Computed values

Hf2Ti2MoN5 [I4mm] by PW91 => DOS within ~0.2 eV of EF 0.415 states/eV per atom
ThAl4C4 [I4/m] by GGA-PBEsol => DOS within ~0.2 eV of EF 0.100 states/eV per atom, arithmetic mean of the Voigt and Reuss shear moduli 104.8 GPa, polycrystalline Young's modulus (Hill) 260.8 GPa, C11 313.2 GPa, C12 95.92 GPa, C13 82.38 GPa
TiTaSiGe [Pmmm], under biaxial strain of +2% in the (001) plane by GGA-PBEsol => DOS within ~0.2 eV of EF 0.481 states/eV per atom, strain energy Es 7.098 meV per atom, average in-plane stress (σxx + σyy)/2 (tensile > 0) 3.727 GPa
Sn2CSi [P3m1] by GGA-PBE => DOS within ~0.2 eV of EF 0.413 states/eV per atom
ScCu2 [I4/mmm], under biaxial strain of +1.6% in the (001) plane by r²SCAN => DOS within ~0.2 eV of EF 0.356 states/eV per atom, average Fermi velocity 5.420 10⁵ m/s, strain energy Es 3.204 meV per atom, average in-plane stress (σxx + σyy)/2 (tensile > 0) 2.281 GPa
Na3Hg [I4/mmm] by GGA-PBEsol => DOS within ~0.2 eV of EF 0.419 states/eV per atom, average Fermi velocity 7.994 10⁵ m/s
Ag [Fm-3m] by LAK (remark: doubtful) => DOS within ~0.2 eV of EF 0.273 states/eV per atom
HfRhSn [P-62m] by r²SCAN => DOS within ~0.2 eV of EF 0.470 states/eV per atom
ZrTiSi2 [Pmmm], at 8 GPa by r²SCAN => DOS within ~0.2 eV of EF 0.434 states/eV per atom, average Fermi velocity 5.585 10⁵ m/s
SrAg2Si2 [I4/mmm], pressurized to 4 GPa by GGA-PBE => DOS within ~0.2 eV of EF 0.284 states/eV per atom
SrAg2Al2 [I4/mmm], at the lattice parameters of SrAg2Sn2 by revPBE => DOS within ~0.2 eV of EF 0.661 states/eV per atom
NbAsI [Cm] by GGA-PBE => DOS within ~0.2 eV of EF 0.561 states/eV per atom
V2Ni [Fm-3m], pressurized to 3 GPa by r²SCAN => DOS within ~0.2 eV of EF 1.778 states/eV per atom, average Fermi velocity 2.413 10⁵ m/s
Fe2P-type Pd2Ge, under biaxial strain of +3% in the (0001) plane by r2SCAN+rVV10 => DOS within ~0.2 eV of EF 0.230 states/eV per atom
MnFePd6 [P4/mmm], on the lattice of MnFeNi6 by GGA-PBE => DOS within ~0.2 eV of EF 0.693 states/eV per atom, spin polarization near the Fermi level -5.90 %, maximum local spin moment 3.423 μB
NbMoN2 [Pmm2], -3.6% biaxial strain in (001), no Poisson relaxation by optB88-vdW => DOS within ~0.2 eV of EF 0.376 states/eV per atom, strain energy Es 80.69 meV per atom, average in-plane stress (σxx + σyy)/2 (tensile > 0) -36.30 GPa